Computed values

| Crystal | Symmetry | Method | Remark | Heat of formation [eV/atom] |
|---|---|---|---|---|
| Ga₂In₂SeTe₃ | R3m | AM05 | doubtful: it includes the strain energy of another functional's geometry | -0.30 |